First-principles data

| Formula | Space group | System | Method | Remark | Result |
|---|---|---|---|---|---|
| rhombohedral Zn2Ge2N3Cl3 | R3, no. 146 | - | PBEsol+D3 | doubtful: it includes the strain energy of another functional's geometry | ΔH_f -0.48 eV atom⁻¹ |
| trigonal NbMoN2 | P-3m1, no. 164 | - | WC | - | electronic density of states near the Fermi level (within about 0.2 eV) 0.388 states/eV per atom |
| WMoS3Te | Imm2 | -0.75% biaxial strain in the (010) plane | PBE+D3(BJ) | - | strain energy E_s 1.801 meV/atom; mean in-plane stress (negative in compression) -1.883 GPa |
| cubic scandium monotelluride | Fm-3m, no. 225 | in the unit cell of ScSe | PBEsol | - | electronic density of states near the Fermi level (within about 0.2 eV) 0.513 states/eV per atom; average electron speed at the Fermi level 7.315 10⁵ m/s |